Calculated properties

Q: What does r2SCAN meta-GGA give for Gd–Ga co-doped polar o-phase Hf0.5Zr0.5O2 (Pca2_1) with Gd on 3.12% and Ga on 3.12% of cation sites, compensated by vacancies on 1.56% of O sites (zero stress, single Hf15Zr15GdGaO63 SQS cell, homogeneous polarization switching with polar and spacer layers interchanged) (remark: not checked against measurements)?
A: The polarization reversal barrier is 40.5 meV per formula unit, the energy difference between the reversed and initial states at fixed dopant positions is 11.6 meV per formula unit and the spontaneous polarisation along c, taken as half the switched charge is 46.2 μC/cm².

Task: estimate the DFT (PBEsol) result for wurtzite-structure AlN with 33.3% of its cation sites occupied by Sc (no applied stress, one quasirandom Al32Sc16N48 supercell, lowest-energy route found for polarity inversion of 48 f.u., path unconstrained) (remark: not checked against measurements).
Answer: polarization reversal barrier 56.9 meV per formula unit

Q: What does DFT-LDA give for polar orthorhombic (Pca21) HfO2 with Zr on 50% of the cation sites, with the dopants filling adjacent cation planes in turn, normal to the polar phase's a axis (stress-free, Hf16Zr16O64 cell, uniform polarization reversal with the polar and spacer layers swapping roles) (remark: not checked against measurements; another path to the same state is lower)?
A: The polarization reversal barrier is 145.7 meV per formula unit.

Task: estimate the HSE06 on r²SCAN+rVV10 geometries result for Al-doped polar orthorhombic ZrO2 (Pca2₁) with Al on 6.25% of cation sites and charge-compensating vacancies on 1.56% of O sites ((001) film, equibiaxial strain 0%, one SQS realization (Zr30Al2O63), lowest unconstrained path found for polarization switching in 32 f.u.) (remark: not checked against measurements).
Answer: polarization reversal barrier 18.6 meV per formula unit

Q: What does HSE06 on r²SCAN+rVV10 geometries give for polar orthorhombic (Pca21) HfO2 with Gd on 12.5% of the cation sites and compensating vacancies on 3.12% of the O sites (stress-free, one quasi-random Hf28Gd4O62 cell, lowest unconstrained path found for polarization reversal in 32 formula units) (remark: not checked against measurements; the saddle is unconfirmed)?
A: The polarization reversal barrier is 37.2 meV per formula unit.

Task: estimate the r2SCAN meta-GGA result for polar orthorhombic (Pca21) ZrO2 with Sn on 25% of the cation sites (stress-free, single Zr24Sn8O64 special quasirandom structure, collective polarization reversal through the nonpolar tetragonal intermediate) (remark: not checked against measurements).
Answer: polarization reversal barrier 39.0 meV per formula unit, energy difference between the reversed and initial states at fixed dopant positions -3.0 meV per formula unit and spontaneous polarisation along c, taken as half the switched charge 28.1 μC/cm²

Q: What does DFT-LDA give for wurtzite-structure GaN with 16.7% of its cation sites occupied by Sc ((0001) film, equibiaxial strain -2%, one SQS realization (Ga40Sc8N48), lowest unconstrained path found for polarization switching in 48 f.u.) (remark: not checked against measurements)?
A: The polarization reversal barrier is 114.7 meV per formula unit.

Task: estimate the HSE06 on r²SCAN+rVV10 geometries result for polar orthorhombic (Pca21) HfO2 ((001) film at -2% biaxial strain, uniform polarization reversal through the tetragonal structure) (remark: not checked against measurements).
Answer: polarization reversal barrier 81.9 meV per formula unit

Task: estimate the r2SCAN meta-GGA result for Zn-doped polar orthorhombic Hf0.5Zr0.5O2 (Pca2₁) with Zn on 6.25% of cation sites and charge-compensating vacancies on 3.12% of O sites (no applied stress, one quasirandom Hf15Zr15Zn2O62 supercell, lowest-energy route found for polarity inversion of 32 f.u., path unconstrained) (remark: not checked against measurements).
Answer: polarization reversal barrier 25.6 meV per formula unit

Task: estimate the HSE06 on r²SCAN+rVV10 geometries result for polar orthorhombic (Pca21) ZrO2 with Si on 6.25% of the cation sites ((001) film at -3% biaxial strain, one quasi-random Zr30Si2O64 cell, uniform polarization reversal with oxygen crossing the cation planes, through Pbcm) (remark: not checked against measurements).
Answer: polarization reversal barrier 150.7 meV per formula unit

Task: estimate the DFT-LDA result for Mg-Hf co-doped wurtzite GaN with 25% Mg and 25% Hf on the cation sites (0 GPa, one Ga24Mg12Hf12N48 quasirandom supercell, spatially uniform +P to −P switching through P6_3/mmc) (remark: not checked against measurements).
Answer: polarization reversal barrier 100.9 meV per formula unit, energy difference between the reversed and initial states at fixed dopant positions -3.1 meV per formula unit and spontaneous polarisation along c, taken as half the switched charge 110.7 μC/cm²

Task: estimate the r2SCAN meta-GGA result for wurtzite-structure Al0.75Sc0.25N with 25% of its cation sites occupied by Ga (0 GPa, one Al24Sc12Ga12N48 quasirandom supercell, spatially uniform +P to −P switching through P6_3/mmc) (remark: not checked against measurements).
Answer: polarization reversal barrier 197.4 meV per formula unit and energy difference between the reversed and initial states at fixed dopant positions 3.6 meV per formula unit

Q: What does HSE06 on r²SCAN+rVV10 geometries give for wurtzite Al0.75Sc0.25N with Ga on 16.7% of the cation sites (stress-free, one quasi-random Al28Sc12Ga8N48 cell, uniform polarization reversal through the layered hexagonal structure) (remark: not checked against measurements)?
A: The polarization reversal barrier is 166.2 meV per formula unit.

Task: estimate the r2SCAN meta-GGA result for wurtzite-structure GaN with 8.33% of its cation sites occupied by Y (0 GPa, one Ga44Y4N48 quasirandom supercell, spatially uniform +P to −P switching through P6_3/mmc) (remark: not checked against measurements).
Answer: polarization reversal barrier 422.2 meV per formula unit and energy difference between the reversed and initial states at fixed dopant positions 0.4 meV per formula unit

Task: estimate the DFT (PBEsol) result for Sc-doped polar orthorhombic ZrO2 (Pca2₁) with Sc on 6.25% of cation sites and charge-compensating vacancies on 1.56% of O sites ((111) thin film, in-plane biaxial strain +1%, one Zr30Sc2O63 quasirandom supercell, homogeneous ferroelectric switching along the Pbcm path in which O²⁻ penetrates the cation planes) (remark: not checked against measurements).
Answer: polarization reversal barrier 141.9 meV per formula unit, energy difference between the reversed and initial states at fixed dopant positions -1.1 meV per formula unit and spontaneous polarisation along c, taken as half the switched charge 67.6 μC/cm²

Q: What does DFT-LDA give for wurtzite-structure GaN with 8.33% of its cation sites occupied by B ((0001) film, equibiaxial strain -2%, one SQS realization (Ga44B4N48), lowest unconstrained path found for polarization switching in 48 f.u.) (remark: not checked against measurements)?
A: The polarization reversal barrier is 130.2 meV per formula unit.

Task: estimate the r2SCAN meta-GGA result for polar orthorhombic (Pca21) ZrO2 with Ti on 6.25% of the cation sites ((111) film, equibiaxial strain -2%, one SQS realization (Zr30Ti2O64), lowest unconstrained path found for polarization switching in 32 f.u.) (remark: not checked against measurements).
Answer: polarization reversal barrier 15.2 meV per formula unit

Q: What does DFT-LDA give for polar orthorhombic (Pca21) Hf0.5Zr0.5O2 with Sc on 3.12% of the cation sites and Ta on 3.12% of the cation sites (stress-free, one quasi-random Hf15Zr15ScTaO64 cell, uniform polarization reversal through the tetragonal structure) (remark: not checked against measurements)?
A: The polarization reversal barrier is 57.3 meV per formula unit, the energy difference between the reversed and initial states at fixed dopant positions is 0.4 meV per formula unit and the spontaneous polarisation along c, taken as half the switched charge is 56.8 μC/cm².

Q: What does r2SCAN meta-GGA give for the polar orthorhombic Pca21 phase of ZrO2 in which yttrium replaces 6.25% of the cations, filling consecutive cation planes normal to c one at a time, and 1.56% of the oxygen atoms are removed for charge balance (unstressed, Zr30Y2O63 simulation cell, uniform polarization switching through a tetragonal intermediate structure) (remark: not checked against measurements)?
A: The polarization reversal barrier is 20.4 meV per formula unit and the energy difference between the reversed and initial states at fixed dopant positions is 6.4 meV per formula unit.

Task: estimate the DFT-LDA result for Mg-Ti co-doped wurtzite Al0.67Sc0.33N with 2.08% Mg and 2.08% Ti on the cation sites (0 GPa, one Al30Sc16TiMgN48 quasirandom supercell, spatially uniform +P to −P switching through P6_3/mmc) (remark: not checked against measurements).
Answer: polarization reversal barrier 35.0 meV per formula unit, energy difference between the reversed and initial states at fixed dopant positions 6.2 meV per formula unit and spontaneous polarisation along c, taken as half the switched charge 105.3 μC/cm²

Task: estimate the HSE06 on r²SCAN+rVV10 geometries result for wurtzite-structure Al0.83Sc0.17N with 12.5% of its cation sites occupied by In (0 GPa, one Al34Sc8In6N48 quasirandom supercell, spatially uniform +P to −P switching through P6_3/mmc) (remark: not checked against measurements).
Answer: polarization reversal barrier 195.2 meV per formula unit

Q: What does DFT (PBEsol) give for Sc-doped polar orthorhombic Hf0.5Zr0.5O2 (Pca2₁) with Sc on 6.25% of cation sites and charge-compensating vacancies on 1.56% of O sites (film orientation (111), biaxial strain -2%, one Hf15Zr15Sc2O63 SQS, switching path: uniform, via tetragonal) (remark: not checked against measurements)?
A: The polarization reversal barrier is 34.3 meV per formula unit, the energy difference between the reversed and initial states at fixed dopant positions is 3.8 meV per formula unit and the spontaneous polarisation along c, taken as half the switched charge is 53.8 μC/cm².

Task: estimate the HSE06 on r²SCAN+rVV10 geometries result for polar orthorhombic (Pca21) Hf0.5Zr0.5O2 with Mg on 3.12% of the cation sites and compensating vacancies on 1.56% of the O sites ((111) film at +1% biaxial strain, one quasi-random Zr16Hf15MgO63 cell, uniform polarization reversal with the polar and spacer layers swapping roles) (remark: not checked against measurements; the band's highest image may be no saddle; may be too low, as this method's own top may lie elsewhere; another path to the same state is lower).
Answer: polarization reversal barrier 51.4 meV per formula unit

Task: estimate the r2SCAN meta-GGA result for wurtzite AlN with Mg on 25% of the cation sites and Ta on 12.5% of the cation sites (stress-free, one quasi-random Al30Mg12Ta6N48 cell, lowest unconstrained path found for polarization reversal in 48 formula units) (remark: not checked against measurements).
Answer: polarization reversal barrier 68.3 meV per formula unit

Q: What does r2SCAN meta-GGA give for wurtzite-structure Al0.75Sc0.25N with 16.7% of its cation sites occupied by Y ((0001) film, equibiaxial strain -2%, one SQS realization (Al28Sc12Y8N48), lowest unconstrained path found for polarization switching in 48 f.u.) (remark: not checked against measurements)?
A: The polarization reversal barrier is 47.8 meV per formula unit.

Q: What does DFT (PBEsol) give for B-doped polar orthorhombic HfO2 (Pca2₁) with B on 6.25% of cation sites and charge-compensating vacancies on 1.56% of O sites (stress-free, single Hf30B2O63 special quasirandom structure, collective polarization reversal through the nonpolar tetragonal intermediate) (remark: not checked against measurements; the tetragonal structure is distorted)?
A: The polarization reversal barrier is 78.0 meV per formula unit, the energy difference between the reversed and initial states at fixed dopant positions is 15.4 meV per formula unit and the spontaneous polarisation along c, taken as half the switched charge is 48.5 μC/cm².

Task: estimate the r²SCAN+rVV10 result for Co-doped polar orthorhombic Hf0.5Zr0.5O2 (Pca2₁) with Co on 3.12% of cation sites and charge-compensating vacancies on 1.56% of O sites (no applied stress, one quasirandom Zr16Hf15CoO63 supercell, lowest-energy route found for polarity inversion of 32 f.u., path unconstrained) (remark: not checked against measurements).
Answer: polarization reversal barrier 44.7 meV per formula unit

Task: estimate the r²SCAN+rVV10 result for wurtzite AlN with Be on 2.08% of the cation sites and O on 2.08% of the anion sites (stress-free, one quasi-random Al47BeN47O cell, uniform polarization reversal through the layered hexagonal structure) (remark: not checked against measurements).
Answer: polarization reversal barrier 225.8 meV per formula unit, energy difference between the reversed and initial states at fixed dopant positions 0.0 meV per formula unit and spontaneous polarisation along c, taken as half the switched charge 134.7 μC/cm²

Task: estimate the r2SCAN meta-GGA result for Ba-doped polar orthorhombic ZrO2 (Pca2₁) with Ba on 6.25% of cation sites and charge-compensating vacancies on 3.12% of O sites (no applied stress, one quasirandom Zr30Ba2O62 supercell, single-domain homogeneous reversal, Pbcm-mediated, O crossing from one side of the cation planes to the other) (remark: not checked against measurements).
Answer: polarization reversal barrier 121.4 meV per formula unit, energy difference between the reversed and initial states at fixed dopant positions 0.1 meV per formula unit and spontaneous polarisation along c, taken as half the switched charge 61.6 μC/cm²

Q: What does DFT (PBEsol) give for polar orthorhombic (Pca21) ZrO2 with C on 3.12% of the cation sites (stress-free, one quasi-random Zr31CO64 cell, uniform polarization reversal with the polar and spacer layers swapping roles) (remark: not checked against measurements)?
A: The polarization reversal barrier is 69.3 meV per formula unit, the energy difference between the reversed and initial states at fixed dopant positions is 56.0 meV per formula unit and the spontaneous polarisation along c, taken as half the switched charge is 47.4 μC/cm².

Task: estimate the HSE06 on r²SCAN+rVV10 geometries result for Fe-doped polar orthorhombic Hf0.5Zr0.5O2 (Pca2₁) with Fe on 6.25% of cation sites and charge-compensating vacancies on 1.56% of O sites (no applied stress, one quasirandom Hf15Zr15Fe2O63 supercell, single-domain homogeneous reversal, Pbcm-mediated, O crossing from one side of the cation planes to the other) (remark: not checked against measurements).
Answer: polarization reversal barrier 163.5 meV per formula unit

Q: What does DFT-LDA give for Mg-Hf co-doped wurtzite AlN with 12.5% Mg and 12.5% Hf on the cation sites (0 GPa, one Al36Mg6Hf6N48 quasirandom supercell, spatially uniform +P to −P switching through P6_3/mmc) (remark: not checked against measurements)?
A: The polarization reversal barrier is 85.8 meV per formula unit, the energy difference between the reversed and initial states at fixed dopant positions is -7.0 meV per formula unit and the spontaneous polarisation along c, taken as half the switched charge is 118.7 μC/cm².